Calculated properties

compound & symmetry & system & functional & remark & result \\
\hline
CsRbO2Cl & Cm, no. 8 & - & r²SCAN+D3(BJ) & - & volume 28.8 A^3/atom \\
CuGa4AlO8 & F-43m, no. 216 & neutral interstitial H atom (H_i), 28-atom cell, chemical potentials of the pure elements & MACE-MPA-0 (machine-learned potential) & - & defect formation energy 1.64 eV \\
BaInVF6 & P3m1 & neutral He interstitial, 27-atom cell & HSE06 hybrid DFT & - & calculated width of the largest electronic gap close to EF 3.092 eV; calculated HOMO-LUMO energy gap ΔEHL 3.092 eV; total spin magnetic moment of the cell 6 μ_B; max. atomic spin moment ms 1.649 μ_B \\
Nb13W3 & Amm2 & neutral W vacancy (next to 7 Nb and 1 W), 32-atom cell, Nb-rich & r²SCAN+SOC & doubtful: it includes the strain energy of another functional's geometry & defect formation energy 2.81 eV \\